{"compound": "monoclinic Pt₅As₂", "space_group": "C2/c, no. 15", "method": "r²SCAN", "first-neighbor distance r(Pt–As) [Å]": 2.43}
{"compound": "tetragonal Ga₄Rh₅Ni", "space_group": "P4/mmm, no. 123", "method": "r²SCAN", "worst-axis resistivity scaling figure of merit ρ_0 × λ [×10⁻¹⁶ Ω m²]": 30.9, "degree of transport spin polarisation [%]": 39}